Calculated properties

triclinic O22V9 in P-1 by r²SCAN+U → volume 12 Å³ per atom
cadmium telluride, interstitial O atom (O_i) by the study of a defect in HSE06 (with r²SCAN's lattice and size correction) → defect's acceptor level by HSE06, above the valence-band top 1.42 eV, defect's deepest level by HSE06, from the nearer band edge 0.10 eV
Zr2PbC in P63/mmc, (0001) surface by RPA, on RPBE's structures → adsorption energy of CO in the RPA -2.36 eV
tetragonal Cd2CuGaSe4 in I-42m, Cd self-interstitial (Cd_i) by r²SCAN+rVV10, against HSE06's band edges → defect's deepest level, from the nearer band edge 0.22 eV
Sr3Lu4O9 in R3 by DFT-r2SCAN → energy of formation -3.5 eV per atom
trigonal Ge3Se2Te in P-3m1 by rev-vdW-DF2 → volume 24 Å³ per atom
cubic PaTc2Ti in Fm-3m by DFT-r2SCAN → density 11.34 g/cm³, energy above competing phases 107 meV/atom, cohesive energy 6.26 eV/atom, states at Fermi level 0.92 per eV per atom
Ga7RhMo8O32 in Fmm2 by r²SCAN+U (remark: the magnetic order is undecided) → net moment 0.0 μB per atom
tetragonal Ag2AlGaSe4 in I-4 by r²SCAN+rVV10 → energy of formation -0.6 eV per atom
VPd3 in Pm-3m by DFT-r2SCAN → density 10.55 g/cm³, energy above competing phases -6 meV/atom, cohesive energy 4.52 eV/atom, states at Fermi level 0.86 per eV per atom
Co2B in I4/mcm, (211) surface by PET-MAD, on structures that it relaxed and DFT didn't (remark: on (211), C next to Co, O to B and Co) → barrier to splitting adsorbed CO by a learned potential, which relaxed the structures 2.15 eV, transition-state energy for splitting CO by a learned potential, which relaxed the structures -0.15 eV, energy of CO's fragments side by side by a learned potential, which relaxed the structures -1.06 eV
orthorhombic CaGe4O12Y2 in Cmme by DFT-r2SCAN → bulk modulus 124 GPa
tetragonal Al4Fe5Si (1 1 0) in P4/mmm by DFT-r2SCAN → work function 4.6 eV
Hg3InI4 in Cmcm, neutral I vacancy by r²SCAN+rVV10 → change of the net moment by a vacancy 0.00 μB
Ag2HgSnSe4 in Pmn21, (230) surface by r²SCAN+rVV10 → surface energy 0.3 J/m²
monoclinic In5Lu6O18Y in Cm by r²SCANh → calculated least direct gap 3.49 eV, calculated band gap with spin-orbit coupling 3.30 eV, density 8.14 g/cm³, energy above competing phases 50 meV/atom
cubic O4Pd3Tl (1 1 1) in Fm-3m by DFT-r2SCAN (remark: may be polar) → surface energy 1.3 J/m²
triclinic La17LuO36Sc6 in P1 by DFT-HSE06 → volume 16 Å³ per atom
tetragonal CoNiPt2 in P4/mmm by DFT-r2SCAN → shear modulus 105 GPa, Young's modulus 272 GPa
cubic InMn3N in Pm-3m by DFT-PBEsol → largest atomic moment 1.35 μB, magnetisation 0.00 T, size of the spin polarisation at Fermi level 0.00 %, lead of parallel spins over the best other order -13 meV per magnetic atom [lab value: saturation moment per atom 0.618 μB (perovskite, ferromagnetic, per Mn atom)]
Ca3Cu2Zn3 in Cmcm, (001) surface by DFT-r2SCAN → surface energy 0.8 J/m²
trigonal Bi7Ge8HgTe20 in P3m1, non-spin-polarized by r²SCAN+D4 → density 7.07 g/cm³, states at Fermi level 0.373 per eV per atom
La3PtSn in Pnma, (101) surface by r²SCAN+rVV10 → surface energy 1.0 J/m²
Ag2MgSiTe4 in I-42m by the study of doping limits (r²SCAN+rVV10, against HSE06's band edges) → n-type doping limit below the conduction-band bottom 0.87 eV, p-type doping limit above the valence-band top 0.10 eV